MgMn2PbO6 (space group R3)
functional: DFT (PBEsol)
volume: 10.5 Å³ per atom

PbMgSe2 (space group Pmc2_1)
functional: OFR2
remark: doubtful: it includes the strain energy of another functional's geometry
formation energy: -0.85 eV per atom

Mn2O3 (space group Ia-3)
functional: vdW-DF-C09
formation energy: -1.82 eV per atom
experiment: formation enthalpy = -232.1 kcal/mol (Mn2O3 type, 298 K)

GeSiO4 (space group I41md), +3% biaxial strain in the (001) plane
functional: WC
calculated band gap: 2.89 eV

ZrSi2 (space group Cmcm), +1.5% uniaxial strain along [100]
functional: MACE-MPA-0 (machine-learned potential)
energy relative to the unstrained cell: 2.740 meV/atom
uniaxial stress, positive in tension: 3.490 GPa

WRu6Al5 (space group Cmmm)
functional: DFT (PBEsol)
elastic Debye temperature: 502.0 K

IrCoCu2Al6 (space group P-3m1), P-3m1 chemical order, 0% hetero-pairs
functional: HSE06 hybrid DFT
density of states within about 0.4 eV of the Fermi level: 0.207 states/eV per atom

CoGa2S4 (space group P-3m1)
functional: r2SCAN+rVV10
calculated band gap: 0.00 eV

SrMgZrVO6 (space group F-43m)
functional: vdW-DF-C09
magnetic moment: 0.10 μB per atom

In5Sn3 (space group P4/mmm)
functional: PET-OMAD-S (machine-learned potential)
remark: doubtful: it relaxed to a cell whose proportions differ from the given one's by over 8%
elastic constant C44: 16.10 GPa
Poisson's ratio (Hill average): 0.436
longitudinal speed of sound in a polycrystal: 2.643 km/s
transverse speed of sound in a polycrystal: 0.887 km/s
elastic Debye temperature: 101.5 K

WMo2TiSe8 (space group P3m1), uniaxially strained by +1.2% along [11-20]
functional: r2SCAN+D3(BJ)
lattice constant a: 3.342 Å
lattice constant c: 25.83 Å
density: 6.964 g/cm³
mean distance to the nearest neighbour: 2.530 Å
shortest distance from Mo to its first shell of neighbours: 2.529 Å
longest distance from Mo to its first shell of neighbours: 2.540 Å

InAlPAs (space group P3m1), uniaxially strained by -1.5% along [1-100]
functional: MGGAC
calculated smallest direct gap: 2.104 eV

Hf2MoCo6Al3 (space group P4/mmm), +1.2% (001) biaxial strain
functional: DFT (PBEsol)
magnetic moment: 0.36 μB per atom

MgPt5Al2 (space group I4/mmm)
functional: v2-sregTM
density of states within about 0.2 eV of the Fermi level: 0.315 states/eV per atom

Mg3Cu2Cd2P4 (space group P-3m1)
functional: PET-OMat-S (machine-learned potential)
volume: 17.8 Å³ per atom

Zn8SeTe7 (space group Pmm2)
functional: PET-OMat-S (machine-learned potential)
volume: 28.8 Å³ per atom

ZrTi2Si2 (space group P4/mbm), uniaxially strained by -3% along [001]
functional: PET-OMat-S (machine-learned potential)
energy relative to the unstrained cell: 6.081 meV/atom
uniaxial stress, positive in tension: -4.065 GPa

BaAg2AlSe4 (space group I-42m), on the lattice of BaAg2InSe4
functional: HSE06 hybrid DFT
density of states within about 0.2 eV of the Fermi level: 0.345 states/eV per atom

Pt4Ag3Sn (space group I4/mmm), -1.2% (110) biaxial strain
functional: r2SCAN meta-GGA
strain normal to the (110) plane: 1.417 %

Rh3CoCu6Al2 (space group Cm)
functional: SevenNet-0 (machine-learned potential)
formation energy: -0.21 eV per atom

Hf4Ga2GeC (space group P-3m1)
functional: DFT (PBEsol)
formation energy: -0.56 eV per atom

Pt5Cu (space group P-62m)
functional: HSEsol
volume: 14.4 Å³ per atom

SiBi4Se7 (space group P-3m1), (0001) plane strained biaxially by -4.5%, remaining dimensions unchanged
functional: TASK
calculated smallest direct gap: 0.813 eV

Ir5Al (space group P4/mmm)
functional: DFT-LDA
density of states within about 0.2 eV of the Fermi level: 1.155 states/eV per atom